Computed values

Formula	Space group	Case	Theory	Remark	Result	experiment
Mo2VSe2Te4	P3m1	-	rVV10	-	largest local spin magnetic moment μ_spin 1.060 μB	-
neptunium trichloride	P63/m	-	MS0	-	largest local spin magnetic moment μ_spin 3.971 μB	-
C10H24Cu2N4O8	P-1	at p = 2 GPa	r²SCAN+D4	not the ground state	largest local spin magnetic moment μ_spin 0.641 μB	-
MgV5O12	C2	+2% uniaxial strain along [100], other dimensions held	r²SCAN+rVV10	-	largest local spin magnetic moment μ_spin 2.061 μB	-
Ga8RuU2	P4/mmm	uniaxial [001] strain of +1.6%	LDA	not the ground state; doubtful	largest local spin magnetic moment μ_spin 1.027 μB; elastic strain energy 1.893 meV atom⁻¹; uniaxial stress (tension positive) 2.062 GPa	-
OsLiCl6	R-3m	at p = 1 GPa	r²SCAN	-	largest local spin magnetic moment μ_spin 2.086 μB	-
cubic perovskite potassium manganese chloride	-	under biaxial strain of -3% in the (111) plane, other dimensions fixed	r²SCAN+rVV10	-	largest local spin magnetic moment μ_spin 4.397 μB; elastic strain energy 13.46 meV atom⁻¹; half-trace of the in-plane stress tensor (compression negative) -3.148 GPa	unstrained KMnCl3 (β, Pnma): ordered moment 3.78 μB (for Mn, spiral magnetic structure)
SrCrF6	R-3m	-	PBEsol	-	largest local spin magnetic moment μ_spin 1.909 μB	-